Computed values

compound, space group, system, method, electron effective mass [mₑ]
Bi2STe2, -, 2D sheet, RPBE+D3, 0.10
YSc2Al2N5, R3m, at 3 GPa, DFT (PBE), 0.32